Computed values

Q: What does HSE06 give for VCr7 (space group I4/mmm) (P = 6 GPa)?
A: The D(E) averaged from about 0.2 eV below to about 0.2 eV above EF is 0.422 states/eV per atom, the Hill shear modulus is 142.0 GPa, the Young's modulus E in the Hill approximation is 369.7 GPa, the single-crystal elastic constant C11 is 494.0 GPa, the single-crystal elastic constant C12 is 273.4 GPa and the single-crystal elastic constant C13 is 167.0 GPa.

Q: What does PBEsol give for CV2 (space group P-3m1) (biaxially strained by -2% in the (11-20) plane)?
A: The D(E) averaged from about 0.2 eV below to about 0.2 eV above EF is 0.550 states/eV per atom, the mean magnitude of the group velocity on the Fermi surface is 2.232 10⁵ m/s, the elastic strain energy is 14.25 meV per atom and the average in-plane stress (tensile positive) is -11.04 GPa.

Q: What does LDA give for TaZn7 (space group Fm-3m)?
A: The D(E) averaged from about 0.2 eV below to about 0.2 eV above EF is 0.275 states/eV per atom.

Q: What does r2SCAN+rVV10 give for RhCu5 (space group R32)?
A: The D(E) averaged from about 0.2 eV below to about 0.2 eV above EF is 0.429 states/eV per atom.

Q: What does r2SCAN give for Sc5Ni (space group C2/m) (P = 2 GPa)?
A: The D(E) averaged from about 0.2 eV below to about 0.2 eV above EF is 1.233 states/eV per atom.

Q: What does rSCAN give for SnSi4C (space group Imm2) (-3.6% biaxial strain in the (001) plane, other dimensions held)?
A: The D(E) averaged from about 0.2 eV below to about 0.2 eV above EF is 0.190 states/eV per atom.

Task: estimate the PBEsol result for Ca3TaO6 (space group C2/m) (biaxially strained by +1.5% in the (100) plane).
Answer: D(E) averaged from about 0.2 eV below to about 0.2 eV above EF 0.956 states/eV per atom, elastic strain energy 3.472 meV per atom and average in-plane stress (tensile positive) 2.900 GPa

Task: estimate the rMS-RPBEl result for Hf4Ga2GeC (space group P-3m1).
Answer: D(E) averaged from about 0.2 eV below to about 0.2 eV above EF 0.607 states/eV per atom

Q: What does LDA give for TiW5Al2 (space group P-4m2)?
A: The D(E) averaged from about 0.2 eV below to about 0.2 eV above EF is 0.474 states/eV per atom.

Q: What does LDA give for Fe2Pt7 (space group P-31m)?
A: The D(E) averaged from about 0.2 eV below to about 0.2 eV above EF is 1.016 states/eV per atom, the spin polarization near the Fermi level is -21.84 % and the maximum atom-resolved spin moment is 3.023 μB.

Task: estimate the rev-vdW-DF2 result for VTaCTe2 (space group P3m1) (on the lattice of VTaCSe2).
Answer: D(E) averaged from about 0.2 eV below to about 0.2 eV above EF 0.396 states/eV per atom

Q: What does r2SCAN give for Co3Ni (space group Pm-3m) (P = 8 GPa)?
A: The D(E) averaged from about 0.2 eV below to about 0.2 eV above EF is 0.776 states/eV per atom, the mean magnitude of the group velocity on the Fermi surface is 3.621 10⁵ m/s, the spin polarization near the Fermi level is -69.84 % and the maximum atom-resolved spin moment is 1.878 μB.

Task: estimate the PBEsol result for Rh3Ni2 (space group R-3m).
Answer: D(E) averaged from about 0.2 eV below to about 0.2 eV above EF 1.650 states/eV per atom, spin polarization near the Fermi level -22.12 % and maximum atom-resolved spin moment 0.505 μB

Task: estimate the optB86b-vdW result for La4AsPTe2 (space group Pmm2).
Answer: D(E) averaged from about 0.2 eV below to about 0.2 eV above EF 0.396 states/eV per atom

Task: estimate the r2SCAN result for Fe5Ge (space group Cmmm).
Answer: D(E) averaged from about 0.2 eV below to about 0.2 eV above EF 0.552 states/eV per atom, spin polarization near the Fermi level -41.83 % and maximum atom-resolved spin moment 2.742 μB

Q: What does r2SCAN give for Ba4AsTe3 (space group Pm-3m)?
A: The D(E) averaged from about 0.2 eV below to about 0.2 eV above EF is 0.666 states/eV per atom, the Hill shear modulus is 16.12 GPa, the Young's modulus E in the Hill approximation is 41.28 GPa, the single-crystal elastic constant C11 is 71.93 GPa, the single-crystal elastic constant C12 is 11.03 GPa and the single-crystal elastic constant C44 is 10.22 GPa.

Q: What does r2SCAN-L give for D022 VAl3 (space group I4/mmm)?
A: The D(E) averaged from about 0.2 eV below to about 0.2 eV above EF is 0.232 states/eV per atom and the mean magnitude of the group velocity on the Fermi surface is 1.985 10⁵ m/s.

Q: What does PBEsol give for Hg4AgCuAl2 (space group R-3m) (in the Au4AgCuAl2 lattice)?
A: The D(E) averaged from about 0.2 eV below to about 0.2 eV above EF is 0.334 states/eV per atom.

Q: What does PBEsol give for TiPdSi (space group P6_3mc)?
A: The D(E) averaged from about 0.2 eV below to about 0.2 eV above EF is 0.397 states/eV per atom, the Hill shear modulus is 70.52 GPa, the Young's modulus E in the Hill approximation is 184.9 GPa, the E − E(Pnma) is 127.6 meV per atom, the Poisson's ratio (Voigt–Reuss–Hill average) is 0.311 and the polycrystalline longitudinal sound velocity is 6.145 km/s.

Q: What does r2SCAN give for TiSi2-type titanium digermanide (biaxially strained by +1% in the (010) plane)?
A: The D(E) averaged from about 0.2 eV below to about 0.2 eV above EF is 0.344 states/eV per atom, the elastic strain energy is 3.528 meV per atom and the average in-plane stress (tensile positive) is 3.426 GPa.

Q: What does r2SCAN give for titanium monosilicide (space group Cmmm) (uniaxially strained by +1.5% along [001])?
A: The D(E) averaged from about 0.2 eV below to about 0.2 eV above EF is 0.511 states/eV per atom, the mean magnitude of the group velocity on the Fermi surface is 4.608 10⁵ m/s, the elastic strain energy is 1.994 meV per atom and the uniaxial stress (tension positive) is 2.895 GPa.

Q: What does LDA give for SrAg2Si2 (space group I4/mmm) (-1% biaxial strain in the (001) plane)?
A: The D(E) averaged from about 0.2 eV below to about 0.2 eV above EF is 0.290 states/eV per atom.

Q: What does PBEsol give for Ca6Pt2Au (space group P-31m) (in the Sr6Pt2Au lattice)?
A: The D(E) averaged from about 0.2 eV below to about 0.2 eV above EF is 0.620 states/eV per atom.

Task: estimate the PBEsol result for Ta4Mo3 (space group I4/mmm) (uniaxially strained by +1% along [100]).
Answer: D(E) averaged from about 0.2 eV below to about 0.2 eV above EF 0.800 states/eV per atom, elastic strain energy 1.044 meV per atom and uniaxial stress (tension positive) 2.374 GPa

Task: estimate the optB88-vdW result for HfZrVTe6 (space group R3).
Answer: D(E) averaged from about 0.2 eV below to about 0.2 eV above EF 0.549 states/eV per atom, spin polarization near the Fermi level 65.90 % and maximum atom-resolved spin moment 1.671 μB

Q: What does HSE06 give for Sc5Ag4Al (space group P4/mmm) (biaxially strained by +1.5% in the (100) plane)?
A: The D(E) averaged from about 0.2 eV below to about 0.2 eV above EF is 0.521 states/eV per atom, the elastic strain energy is 2.558 meV per atom and the average in-plane stress (tensile positive) is 1.466 GPa.

Q: What does PBEsol give for PtCuF4 (space group Immm) (+3% strain along [100], no Poisson relaxation)?
A: The D(E) averaged from about 0.2 eV below to about 0.2 eV above EF is 0.555 states/eV per atom, the spin polarization near the Fermi level is -65.02 %, the maximum atom-resolved spin moment is 0.431 μB, the elastic strain energy is 3.321 meV per atom and the uniaxial stress (tension positive) is 2.541 GPa.

Task: estimate the LDA result for Sc2CuGeO5 (space group P3m1).
Answer: D(E) averaged from about 0.2 eV below to about 0.2 eV above EF 0.480 states/eV per atom, spin polarization near the Fermi level -2.84 % and maximum atom-resolved spin moment 0.101 μB

Q: What does LDA give for TaTi2S2Se4 (space group Cm) (-1% biaxial strain in the (001) plane)?
A: The D(E) averaged from about 0.2 eV below to about 0.2 eV above EF is 0.447 states/eV per atom.

Task: estimate the MS0 result for LiTi2C (space group R-3m).
Answer: D(E) averaged from about 0.2 eV below to about 0.2 eV above EF 0.578 states/eV per atom, mean magnitude of the group velocity on the Fermi surface 2.746 10⁵ m/s, spin polarization near the Fermi level -50.78 % and maximum atom-resolved spin moment 0.229 μB

Task: estimate the AM05 result for NaFe2Sb2 (space group I4/mmm).
Answer: D(E) averaged from about 0.2 eV below to about 0.2 eV above EF 0.493 states/eV per atom, spin polarization near the Fermi level 8.21 % and maximum atom-resolved spin moment 2.101 μB

Q: What does r2SCAN give for CoPtPdCu (space group F-43m)?
A: The D(E) averaged from about 0.2 eV below to about 0.2 eV above EF is 1.401 states/eV per atom, the mean magnitude of the group velocity on the Fermi surface is 1.798 10⁵ m/s, the spin polarization near the Fermi level is -88.03 % and the maximum atom-resolved spin moment is 2.260 μB.